amorphous InGaZnO4 generated with a cooling rate of 270 K/ps, In atom (bonded to 6 O; 2.87 Å from the defect) at interstitial H (charge -1; as a hydroxyl; nearest metals Zn at 2.5 Å, Ga at 2.8 Å, In at 2.9 Å, Zn at 3.0 Å and Ga at 3.1 Å)
functional: r2SCAN
remark: not checked against measurements; a learned potential made the glass; metals trap two of the electrons, and in HSE06 such forms are almost never as stable as charge +1; includes a lasting rearrangement of the glass; without the cell's charged background, about 0.2 eV higher per unit of positive charge; with the core hole its sign may differ
initial-state In 1s binding-energy shift (relative to its element's mean in the defect-free film): -0.27 eV
initial-state In 1s binding-energy shift (relative to the same atom without the defect): -0.26 eV